DFT results

According to SevenNet-l3i5 (machine-learned potential), ZnSeF (space group C2, monoclinic) has an atomic volume of 23.4 A^3/atom.